DFT results

* TiAlSi (space group P-62m), on the lattice of ScAlSi: LDA density of states within about 0.2 eV of the Fermi level 0.881 states/eV per atom
* barium copper silicide (BaCuSi2) (space group R-3m): LDA density of states within about 0.2 eV of the Fermi level 0.349 states/eV per atom
* niobium vanadium tungsten silicide (NbVWSi6) (space group Fmm2): GGA-PBEsol density of states within about 0.2 eV of the Fermi level 0.321 states/eV per atom, shear modulus (Hill average) 158.6 GPa, Young's modulus (Hill average) 376.0 GPa, Poisson's ratio (Hill average) 0.185, longitudinal speed of sound in a polycrystal 7.774 km/s, transverse speed of sound in a polycrystal 4.833 km/s
* B2 CoSi, strained +2.25% in shear between [001] and [110]: HSE06 density of states within about 0.2 eV of the Fermi level 0.102 states/eV per atom, spin polarisation near the Fermi level 44.96 %, largest spin moment on one atom 1.082 μB, energy relative to the unstrained cell 1.453 meV/atom, shear stress 1.979 GPa